Simulation summary

bare θ-TaN(0001), ending in Ta, surface Ta atom (bonded to 3 N, and to N of the adsorbate; 0.1 Å above the adsorbate-free surface's top heavy atom) beside reacted SiMe2(NMe2)2 (split into C4H12NSi (on Ta) and C2H6N (on Ta)), coverage 1.12 per nm² | r2SCAN+rVV10 (remark: the surface is metastable, as it has a lower form; other products may be lower) | minimum Ta–N bond length: 2.28 Å | Ta-N bond length (max): 2.30 Å | Ta–N(ads) bond length: 2.30 Å
α-Al2O3 (0001) (hydroxylated, bridging OH: 15.3 nm⁻²), Ta atom (in a molecule with no bond to the surface; bonded to 5 N) of intact adsorbed Ta(NMe2)5, at a coverage of 0.73/nm² | r2SCAN+rVV10 | minimum Ta–N bond length: 1.98 Å | Ta-N bond length (max): 2.05 Å | height above the topmost non-hydrogen atom of the adsorbate-free surface: 4.6 Å